According to r2SCAN, Mg6RuO8 (Fm-3m) has a formation energy of -2.58 eV/atom.

According to r2SCAN, Fe2Nb4O13 (C2/m) has a formation energy of -2.57 eV/atom.